formula, symmetry, system, theory, remark, result
Sn3TeSe8, -, 2D form, LDA, -, electron affinity (EA) 5.3 eV
Ni5Al3(100) surface, "Pbam, No. 55", slab thickness = 12.4 Å, BLYP, -, electronic DOS in a window of about ±0.2 eV centered on the Fermi energy 0.515 states/eV per atom
MgSc2SnN4, Pmm2, "Cd substituting for Sc (site 1 of 2), 1 in 8", r2SCAN, -, lattice parameter along the a axis 3.646 angstrom; cell parameter along the b axis 4.530 angstrom; lattice parameter c 6.500 angstrom; average distance from the dopant site to its 5 nearest neighbors 2.278 angstrom; lattice volume change on a per-atom basis 0.946 %
CdAt3, "C2, No. 5", "neutral astatine vacancy (VAt) (site 1 of 4), supercell size: 32 atoms", HSE06, doubtful, calculated maximum gap around the Fermi energy 0.966 eV
SrGeN2, "I-42d, No. 122", -, LDA, doubtful: it includes the strain energy of another functional's geometry, formation energy per atom -0.9 eV/atom
MgCd2ZnSe4, "P3m1, No. 156", -, r2SCAN, -, CBM effective mass 0.14 m_e
Sr5As3H, "P6_3/mcm, No. 193", "phosphorus substituting for arsenic (PAs), sublattice concentration 1/12", r2SCAN, -, lattice parameter along the a axis 8.952 angstrom; lattice parameter c 7.125 angstrom; average distance from the dopant site to its 7 nearest neighbors 3.187 angstrom; lattice volume change on a per-atom basis -0.441 %
TaIrSi, "Pnma, No. 62", "silver substituting for tantalum (AgTa), 25% Ag doping", HSE06, -, electronic DOS in a window of about ±0.4 eV centered on the Fermi energy 0.363 states/eV per atom
MgTa2S4, "Imm2, No. 44", "phosphorus substituting for sulfur (PS) (4-fold site), sublattice concentration 1/20", PET-MAD-S 1.6 (machine-learned potential), -, energy of substitution 1.4 eV
Mg3TaIr4, "P4/mmm, No. 123", "neutral magnesium vacancy (VMg) (site 1 of 3), 32-atom supercell, referenced to the pure elements", PBEsol, -, formation energy E_f 3.8 eV
La8GeP3Te4, R-3m, "Br substituting for Te (site 1 of 2), 1 in 8", r²SCAN-L, doubtful: it includes the strain energy of another functional's geometry, energy of substitution 0.1 eV
Bi2O2S (bismuth oxysulfide), "Pnnm, No. 58", "(001)-oriented surface, slab thickness = 7.6 Å", HISS, -, calculated Eg^dir 2.832 eV